| Formula | Method | Result |
|---|---|---|
| gas-phase silylation MoCp2Cl2 + SiH4 → Mo(SiH3)CpCl2 + CpH | ωB97X-D3(BJ) | Mo–C interatomic distance for the bond that reacts in the first reactant 2.22 Å; Mayer bond index for the Mo-C bond that reacts in the first reactant 2.61; Hirshfeld stockholder charge of the first reactant's molybdenum atom 0.50 e; H–Si bond length (reacting bond, second reactant) 1.48 Å; Mayer bond order (MBO) of the reactive H–Si bond in the second reactant 0.96 |
| gas-phase protolysis MoCp2Cl2 + CH3OH → Mo(CH3O)CpCl2 + CpH | ωB97X-D3(BJ) | Mo–C interatomic distance for the bond that reacts in the first reactant 2.22 Å; Mayer bond index for the Mo-C bond that reacts in the first reactant 2.61; Hirshfeld stockholder charge of the first reactant's molybdenum atom 0.50 e; H–O bond length (reacting bond, second reactant) 0.96 Å; Mayer bond order (MBO) of the reactive H–O bond in the second reactant 0.98 |